Computed values

The (Mg(Ti)–Va(O)) defect complex in rutile titania (charge -1, spin 1/2, about C1 symmetry, nucleus: Ti with 6 O at 1.88 to 2.02 Å, 2.93 Å from the atom with the most spin) was studied in DD-PBE0 on HSE06 geometries (remark: not checked against measurements), where its e²qQ/h of ⁴⁷Ti equals 15.5 MHz.

A Ti(Hf) center in polar orthorhombic hafnium dioxide in Pca2_1 (charge -2, spin 1, about C1 symmetry, nucleus: Ti with 7 O at 2.15 to 2.40 Å, part of the defect and with the most spin) was studied in r2SCAN on HSE06 geometries (remark: not checked against measurements; the electron may be partly the host's own), where its e²qQ/h of ⁴⁷Ti equals -24.3 MHz.

The (P(Si)–Ti(Si)) defect complex in β-trisilicon tetranitride in P6_3/m (charge -2, spin 1/2, about C1 symmetry, nucleus: Ti with 4 N at 1.93 to 1.99 Å, part of the defect and with the most spin) was studied in HSE06 (remark: not checked against measurements), where its e²qQ/h of ⁴⁷Ti equals -60.5 MHz and its EFG asymmetry parameter η equals 0.46.

Within r2SCAN on HSE06 geometries, a Mn(Ti) center in antiferrodistortive strontium titanium oxide (charge -1, spin 2, about C1 symmetry, nucleus: Ti with 6 O at 1.83 to 2.04 Å, 3.91 Å from the atom with the most spin) (remark: not checked against measurements; some of the distortion may be the host's own) is found to have an e²qQ/h of ⁴⁷Ti of -26.7 MHz.

The (Ti(Al)–H(i)) defect complex in aluminium nitride (AlN) (charge -1, spin 1/2, about Cs symmetry, nucleus: Ti with 1 H at 1.73 Å and 4 N at 1.99 to 2.13 Å, part of the defect and with the most spin) was studied in DD-PBE0 on HSE06 geometries (remark: not checked against measurements), where its e²qQ/h of ⁴⁷Ti equals -58.0 MHz.

The (O(C)–Ti(Si)) defect complex in 4H-carborundum in P6_3mc (4H polytype, charge +1, spin 1/2, on the hexagonal site of C and the quasi-cubic site of Si, about Cs symmetry, nucleus: Ti with 3 C at 2.00 to 2.14 Å and 1 O at 2.13 Å, part of the defect and with the most spin) was studied in PBEsol on HSE06 geometries (remark: not checked against measurements), where its e²qQ/h of ⁴⁷Ti equals -20.7 MHz.

The (La(Zr)–Ti(Hf)) defect complex in hafnium zirconate (HfZrO4) in Pc (polar orthorhombic phase, Hf and Zr in alternate (001) planes, charge -2, spin 1/2, about C1 symmetry, nucleus: Ti with 7 O at 1.92 to 2.48 Å, part of the defect and with the most spin) was studied in DD-PBE0 on HSE06 geometries (remark: not checked against measurements), where its e²qQ/h of ⁴⁷Ti equals -43.8 MHz.

Si on Ga's site next to Ti on Ga's site in beta-Ga2O3 in C2/m (charge +1, spin 1/2, on the Ga site with 4 O at a mean 1.84 Å and the Ga site with 6 O at a mean 2.00 Å, about Cs symmetry, nucleus: Ti with 6 O at 1.96 to 2.14 Å, part of the defect and with the most spin) was studied in DD-PBE0 on HSE06 geometries (remark: not checked against measurements), where its e²qQ/h of ⁴⁷Ti equals 46.8 MHz.